Computed values

trigonal HfAl<sub>4</sub>C<sub>4</sub> (P-3m1, no. 164)
functional: r2SCAN meta-GGA
computed band-gap energy: 0.0 eV

tetragonal Ba<sub>4</sub>HfTi<sub>3</sub>O<sub>12</sub> (I4mm, no. 107)
functional: HSE06 hybrid DFT
computed band-gap energy: 3.6 eV